crystal  system  theory  average DOS within approximately ±0.2 eV of the Fermi level [states/eV per atom]
W3NbS7Se  sheet  r2SCAN  0.298